When Sn substituting for Ga, with H added, near the a-HfO2/a-InGaZnO4 interface (1.2 Å into the a-InGaZnO4 from interface 1) is calculated with r2SCAN (remark: one site in one model; one charge is only metastable; includes a wider rearrangement of the stack; an unsure charge correction; the same calculation in HSE06 missed its lab check), the transition level above valence band of amorphous InGaZnO4 (+2/+1) is 3.35 eV.